Computed values

- Si(111), with one H on each top Si atom, etch step (*Si)GeHF2 + H2O(g) → *SiH + GeHF2(OH)(g) (H2O breaking the last Ge-Si back bond), 1.15 nm² cell: r2SCAN+rVV10 (remark: this method missed its lab check on barriers) intrinsic barrier from the adsorbed state 1.91 eV, apparent activation barrier relative to the separated reactants 1.61 eV, reverse barrier from the adsorbed products 1.68 eV, largest cumulative energy rise from any state to a later one on the reaction and desorption pathway 1.91 eV
- free pair of neutral aluminum and barium atoms, most stable electronic state found within the spin-unrestricted approach: scalar-relativistic ωB97M-V (remark: unlike r2SCAN's) 2M_S at R = 0.8 Å 3, 2M_S at R = 0.9 Å 3, 2M_S at R = 1 Å 3
- the gas-phase reaction Hf(NMe2)3(NSi2H6) → Hf(NMe2)3 + NSi2H6, NSi2H6: disilylamido: ωB97M-V//PBE0-D3(BJ) (remark: not checked against measurements) bond-breaking enthalpy at 298 K 497.6 kJ/mol, reaction Gibbs free energy at 298 K and 1 bar 439 kJ/mol, reaction Gibbs free energy at 500 K and 1 bar 399 kJ/mol, reaction Gibbs free energy at 700 K and 1 bar 360 kJ/mol
- As in place of one Mo atom 4.6 Å below the Si-terminated hexagonal MoSi2(10-11) surface: rev-vdW-DF2 height of As relative to the top atomic plane of the clean surface -4.25 Å, As offset from the lattice site 0.60 Å, shortest d(As–Si) 2.49 Å, shortest d(As–Mo) 2.74 Å, net Bader charge of As -0.40 e, maximum relaxation distance of any host atom 0.36 Å
- Al$_{5}$W (P6$_{3}$22, #182), exchange of a host Al atom with a neighboring Al vacancy, migration path starting at Al on 2d and ending at Al on 6g, path vector 0a + -0.33b + 0.25c, length 2.74 Å: r2SCAN meta-GGA (remark: not checked against measurements) migration barrier 1.09 eV, reverse barrier height E$_{b}$(reverse) 0.66 eV
- (111)-oriented TiN with O on every N site of the next growth layer and H attached to one of every three such O atoms, In atom (bonded to 3 C, and to O of the surface) of intact adsorbed InMe3, at a coverage of 1.08/nm²: r2SCAN+rVV10 (remark: an idealized termination) indium–carbon bond length 2.19 Å, adsorbate–substrate bond distance d(In–O) 2.34 Å, vertical offset Δz from the highest non-H atom of the pre-adsorption surface 2.3 Å
- gas-phase reaction MoCpMe(CO)3 + NH3 → MoCp(NH2)(CO)3 + CH4: PBE0-D3(BJ) absolute wavenumber of the transition state's imaginary normal mode 1486 cm⁻¹, interatomic distance between nitrogen and hydrogen in the transition state, for the bond that breaks 1.364 Å, interatomic distance between molybdenum and carbon in the transition state, for the bond that breaks 2.369 Å, R$_{TS}$(C-H) for bond formation 1.370 Å, R$_{TS}$(Mo-N) for bond formation 2.162 Å
- amorphous GaZnO_x (Ga/Zn = 5/1), Zn atom (neighbours O at 1.90, 1.90 and 2.11 Å; nearest metal Ga at 2.89 Å; 2.04 Å from the defect) at an O vacancy (charge +1; the missing O was bonded to 2 Ga and 1 Zn; nearest metals Ga at 1.8 Å, Zn at 2.0 Å, Ga at 2.7 Å, Ga at 3.2 Å and Ga at 3.7 Å): HSE06 on r2SCAN geometries (remark: a learned potential made the glass; this form is never the stable one in HSE06) site-projected s spin magnetisation (PAW sphere) 0.023 electrons, spin-up minus spin-down p occupancy of the atom's PAW sphere 0.028 electrons, l = 2 spin population in the atom's PAW augmentation sphere 0.006 electrons
- CW (P$\bar{6}$m2, #187), vacancy-assisted Ru migration, C-site substitutional–vacancy pair, vacancy also on the C site: optB86b-vdW on r2SCAN geometries (remark: not checked against measurements; an upper bound; activation energies built on it missed their lab check) barrier to migration parallel to the (001) plane 3.60 eV, upper bound on the migration barrier for three-dimensional diffusion 5.01 eV, energy of the highest solute–vacancy exchange transition state above the lowest-energy solute–vacancy pair 1.80 eV
- atomic H on Br-precovered Mo(110) (5.3 Br/nm²), in-plane cell area 1.12 nm²: rev-vdW-DF2 nearest-neighbour H_ads–Mo_surf distance 1.88 Å
- 4H-SiC(000$\bar{1}$) with all other sites capped by H, reaction SiH3CH3(g) → SiH2CH3* + H* (dissociative adsorption) at two neighbouring top atoms (bare C and bare C), A = 0.98 nm² per surface cell: transition-state theory on rev-vdW-DF2//r2SCAN+rVV10 (remark: r2SCAN+rVV10 missed its lab check on barriers; a spin crossing wasn't calculated; its electronic state is in doubt) log10 of the reaction rate per free site in s⁻¹ from the gas at 1 Torr and 1100 °C 3.3, log10 of the reaction rate per free site in s⁻¹ from the gas at 1 Torr and 1350 °C 3.3, log10 of the reaction rate per free site in s⁻¹ from the gas at 1 Torr and 1600 °C 3.3
- β-N$_{4}$Si$_{3}$, complex formed by a substitutional C impurity at the Si site and a substitutional C impurity at the Si site, charge -2, atom: N with 2 C at 1.45 Å and 1 Si at 1.79 Å, 1.5 Å from the defect: r2SCAN meta-GGA ground-state partial charge on nitrogen from Bader analysis -1.46 e, shift in the QTAIM atomic charge of N from its value in the defect-free crystal 0.85 e
- amorphous phase of In-Ga-Zn-O with 2:1:3 cation stoichiometry, O atom (bonded to 2 In and 2 Zn at 1.88 to 2.39 Å), quenched sample no. 1, free of defects: HSE06 on r2SCAN geometries (remark: such values missed their lab check; a learned potential made the glass) ¹⁷O quadrupolar coupling constant C_Q 3.51 MHz
- fluorinated wurtzite ZnO(10-10), with 11.9 F per nm², surface Zn atom (bonded to 3 O, and to Cl of the adsorbate; 2.6 Å below the adsorbate-free surface's top heavy atom) beside reacted MoO2Cl2 (split into ClMoO2 (on F, O and Zn) and Cl (on Zn)), at a coverage of 0.75/nm²: r2SCAN ΔSCF on r2SCAN+rVV10 geometries (remark: its lab check passed, but had no case like this; the surface is metastable, as it has a lower form; its calibration, in a metal, may not carry over; other products may be lower) Zn 2p3/2 core-electron binding energy (CEBE) from the adsorbate-free substrate's vacuum level on a scale anchored to one measured line 1028.13 eV
- gaseous [BFCl2]2: PBE0-D3(BJ) B-F bond distance, center to ligand 1.309 Å, B-Cl bond distance, center to ligand 1.744 Å, q$_{IAO}$ of the central B 0.46 e, Bader charge of the central B atom 2.23 e, through-space distance between the two central atoms 3.791 Å
- dissociation of adsorbed Al(Me-amd)(C$_{2}$H$_{5}$)$_{2}$ into adsorbed Al(C$_{2}$H$_{5}$)$_{2}$ and adsorbed Me-amd on the Al/Ni-terminated (110) surface of NiAl, Me-amd: N,N'-dimethylacetamidinate: rev-vdW-DF2 Al-N separation at the saddle point for the dissociating bond 3.06 Å, magnitude of the TS imaginary frequency with the slab atoms held fixed 34 cm⁻¹, net charge on the adsorbate at the saddle point (Bader partitioning) -0.20 e, ΔE$_{ZPE}$‡ for the forward reaction -0.04 eV
- HfO$_{4}$Zr (Pc, #7), Zr monovacancy, spin-polarized, total moment 0 μB at charge state -2 and 1 μB at charge state -3, not the lowest-energy structure but a metastable one at charge state -2: DD-r2SCAN (remark: one charge is never the lowest (negative U)) configuration-coordinate difference ΔQ between the q = -2 and q = -3 equilibrium geometries 5.00 amu^½ Å, maximum displacement of any atom between the q = -2 and q = -3 geometries 0.54 Å
- CH$_{2}$N$_{5}$⁻ in aqueous solution, singlet; ligand, in any protonation state: 5-aminotetrazolate: ωB97M-V/SMD//B3LYP-D4 with no outer waters most negative donor atom charge (IAO) -0.46 e, IAO partial charge of the most positively charged hydrogen atom 0.323 e
- F-terminated α-Al$_{2}$O$_{3}$(0001) (15.3 F/nm²), ligand transfer F* + BCl3 → Cl* + BFCl2, which hands Cl to a top Al atom (originally bonded to 3 O and 3 F; already with 1 Cl in place of as many F), surface area of 1.37 nm² per cell: RPBE//r2SCAN+rVV10 (remark: not checked against measurements; a surface atom is also pulled from its site) energy of the adsorbed products relative to the separated reactants, before desorption 1.95 eV
- OH on α-quartz SiO$_{2}$(0001) with 9.7 geminal silanols per nm², associative (non-dissociative) adsorption at 0.70 nm⁻²: rev-vdW-DF2//r2SCAN+rVV10 (remark: the same calculation in r2SCAN+rVV10 missed its lab check) electronic adsorption energy ΔE$_{ads}$, exothermic negative -0.40 eV
- breaking of the Ge-Ge bond by HF in aqueous solution (SiGe modeled as the cluster GeH(GeH$_{3}$)(SiH$_{3}$)-GeH$_{3}$), extra explicit H2O: 3, etchant: 1 mol/L, pathway: direct, no adduct: ωB97M-V/SMD//B3LYP-D4 (remark: this method missed its lab check) ΔG$_{RC}$ relative to isolated reactants (T = 25 °C) 26.2 kJ/mol, activation free energy with respect to the isolated reactants at 25 °C (Ge–Ge scission with Ge–F formation and 4 H transfers) 165.1 kJ/mol, Gibbs free energy of the product complex relative to the separated reactants at 25 °C 33.0 kJ/mol
- Ge–Si bond-breaking step in the wet etching of SiGe (modeled by the Ge(SiH$_{3}$)(OH)$_{2}$-SiH$_{3}$ cluster) by aqueous HO$_{2}$⁻ with retention of the etchant's O–O bond, microsolvated by 3 extra waters, 1 mol/L etchant, associative route: ωB97M-V/SMD//B3LYP-D4 (remark: this method missed its lab check) ΔG$_{RC}$ relative to isolated reactants (T = 25 °C) 9.3 kJ/mol, G(adduct intermediate) − G(separated reactants) at 25 °C 10.5 kJ/mol, Gibbs free energy of TS2 (Ge–Si bond cleavage with H transfer) relative to the separated reactants at 25 °C 88.5 kJ/mol, Gibbs free energy of the product complex relative to the separated reactants at 25 °C -14.9 kJ/mol
- the reaction Ru(C2H5)* → Ru* + C2H5* on Ru(10-15): harmonic transition-state theory on RPBE//rev-vdW-DF2 log10 of the forward rate coefficient in s⁻¹ at 200 °C 8.7, log10 of the forward rate coefficient in s⁻¹ at 300 °C 9.5, log10 of the forward rate coefficient in s⁻¹ at 400 °C 10.1, base-10 logarithm of the per-site reverse rate constant in s⁻¹ at 300 °C and unit coverages 9.8
- INT2 for In–As cleavage by HF in the InAs cluster model In(OH)$_{2}$(H$_{2}$O)-AsH$_{2}$ in aqueous solution, 3 further explicit waters, etchant at 1 mol/L, a path on which the metal first binds the new group; at this point: with the bond whole and a new group other than water on the metal: B3LYP-D4/C-PCM In–As_LG distance (LG: leaving group) 2.772 Å, new-bond length d(In–F) 2.062 Å, angle of the new bond relative to the bond to the leaving group 91 deg
- second transition state for Ta–O bond cleavage in TaO(OH)$_{2}$-OTaO(OH)$_{2}$ (Ta$_{2}$O$_{5}$ cluster model) by H$_{2}$SO$_{4}$ in aqueous solution, 3 further explicit waters, etchant at 1 mol/L, its parts already together, a path on which the metal first binds the new group; at this point: H transfer: B3LYP-D4/C-PCM Ta–O_LG distance (LG: leaving group) 2.098 Å, modulus of the imaginary frequency ω$_{i}$ 978 cm⁻¹
- free-standing (110) slab of polar orthorhombic (Pca21) ZrO$_{2}$ with 5 cation layers, bulk P ∥ c, clean slab: r2SCAN+rVV10 (remark: not checked against measurements) longitudinal surface stress along the 5.08 Å edge of the surface cell (negative if compressive) -1.65 N/m, surface stress perpendicular to the 5.08 Å cell edge (tensile positive) 3.34 N/m, magnitude of the surface shear stress along the 5.08 Å cell edge 0.69 N/m
- gaseous PO2Br, name: bromodioxophosphorus: ωB97X-D3(BJ) distance between the central P atom and a coordinating O atom 1.449 Å, P–Br distance 2.136 Å, angle Br-P-O 113 deg, O–P–O angle 134 deg
- gas-phase dissociative ionization e⁻ + YHEt2 → YHEt⁺ (rearranged) + C2H5 + 2 e⁻: CCSD(T)//ωB97X-D3(BJ) (remark: not checked against measurements) thermochemical reaction threshold ΔE(0 K) 8.42 eV
- amorphous Ga-Zn oxide (Ga:Zn = 1:1), Zn atom (bonded to 4 O; 3.96 Å from the defect) at an O vacancy holding one H (charge +1; as H on metal; the missing O was bonded to 1 Ga and 3 Zn; nearest metals Zn at 1.7 Å, Zn at 1.8 Å, Zn at 2.6 Å, Ga at 3.2 Å and Ga at 3.2 Å): r2SCAN meta-GGA (remark: such values missed their lab check; a learned potential made the glass; includes a lasting rearrangement of the glass) zinc-67 quadrupolar coupling C_Q 17.7 MHz, asymmetry parameter of the nuclear quadrupole interaction 0.83
- polar orthorhombic (Pca21) HfO$_{2}$ with Cd on 9.38% of the cation sites and compensating vacancies on 4.69% of the O sites, cell and ions relaxed to zero stress, single Hf$_{29}$Cd$_{3}$O$_{61}$ SQS cell: r2SCAN+rVV10 (remark: not checked against measurements) direction-averaged optical permittivity 4.66
- monoclinic Ga$_{2}$O$_{3}$, complex formed by H in an interstitial position and a Ga monovacancy, -1 charge state, spin-1/2, at the Ga site with 4 O neighbors at an average distance of 1.84 Å, near-Cs symmetry: PBEsol on HSE06 geometries total spin population on the Ga atoms -0.01 electrons, total spin population on the H atoms 0.00 electrons, total spin population on the O atoms 1.01 electrons
- reaction Ir(C2H4)2(Cp)* + H* → Ir(C2H4)2* + CpH* on Al/Ir-terminated IrAl(110): harmonic transition-state theory on rev-vdW-DF2 (remark: this method missed its lab check on barriers; DFT didn't follow the whole path) log10 of the site-normalized forward rate constant in s⁻¹ at unit coverages, 200 °C -0.4, log10 of the site-normalized forward rate constant in s⁻¹ at unit coverages, 300 °C 1.4, log10 of the site-normalized forward rate constant in s⁻¹ at unit coverages, 400 °C 2.7, base-10 logarithm of the per-site reverse rate constant in s⁻¹ at 300 °C and unit coverages -14.9